First-principles data

B3LYP-D4/C-PCM gives the second intermediate in the aqueous cleavage of the Ge-Si bond of Ge(OH)2-Si on an edge of a ten-atom cage cut from silicon and capped with H, as on a (100) face, with Si elsewhere (a cluster model of SiGe) by OH⁻ (3 further explicit waters, etchant at 1 mol/L, associative path; at this point: with the bond broken and a new group on the center) a germanium–silicon separation along the bond to the leaving group of 4.311 Å. B3LYP-D4/C-PCM gives the third transition state in the aqueous oxidation of the Ge-Si bond of Ge(OH)3-SiH3 (a cluster model of SiGe) by H2O2 with HF (3 further explicit waters, etchant at 1 mol/L, its parts already together, multistep oxidation; at this point: 2 H transfers) a germanium–silicon separation along the bond to the leaving group of 6.412 Å and an imaginary-mode frequency ν_i (magnitude) of 553 cm-1. B3LYP-D4/C-PCM gives INT1 for NH3-aided hydrolysis of the Ge–Si bond in Ge(SiH3)2(OH)–SiH3 (SiGe cluster model) in water (3 further explicit waters, etchant at 1 mol/L, associative path; at this point: adduct) a germanium–silicon separation along the bond to the leaving group of 2.386 Å. B3LYP-D4/C-PCM gives the intermediate in the aqueous cleavage of the Ge-Si bond of GeH2-Si on an edge of a ten-atom cage cut from silicon and capped with H, as on a (100) face, with Si elsewhere (a cluster model of SiGe) by OH⁻ (3 further explicit waters, etchant at 1 mol/L, direct path with no adduct; at this point: with the bond broken and a new group on the center) a germanium–silicon separation along the bond to the leaving group of 3.051 Å, a Ge-O bond length (entering group) of 1.930 Å and a ∠(new bond, bond to LG) of 171 degrees.